We ran r2SCAN on r2SCAN+rVV10 geometries on an unsupported (001) slab of rutile GeO2 (space group P42/mnm) containing 10 cation layers (2 by 2 cell, each surface having taken up 4 HF for every 78 Å²) (remark: not checked against measurements; sensitive to the arrangement of H) and found that its absolute electrostatic potential energy difference between the vacuum regions on either side of the slab is 0.00 eV.
When a free-standing (112) film of 8 cation layers cut from tetragonal (P42/nmc) HfO2 (indexed on a 3.6 × 3.6 × 5.2 Å cell, with 1 H2O taken up on each face per 36 Å² cell) is calculated with r2SCAN+rVV10 (remark: not checked against measurements; it may have no barrier to the lower form; sensitive to the arrangement of H; only metastable), the absolute electrostatic potential energy difference between the vacuum regions on either side of the slab is 0.01 eV.
We ran r2SCAN on r2SCAN+rVV10 geometries on a free-standing (001) film of 6 cation layers cut from antipolar orthorhombic (Pbca) Hf0.5Zr0.5O2 (indexed on a 10.0 × 5.2 × 5.1 Å cell, Hf and Zr in alternate planes, with 2 × (O replaced by NH) on each face per 53 Å² cell) (remark: not checked against measurements; sensitive to the arrangement of H) and found that its absolute electrostatic potential energy difference between the vacuum regions on either side of the slab is 0.00 eV.
We ran PBEsol on r2SCAN+rVV10 geometries on a free-standing (100) film of 8 cation layers cut from rock salt (Fm-3m) AlN (2×2 cell, with 3 H2O taken up on each face per 32 Å² cell) (remark: not checked against measurements; it may have no barrier to the lower form; sensitive to the arrangement of H; only metastable) and found that its absolute electrostatic potential energy difference between the vacuum regions on either side of the slab is 0.00 eV.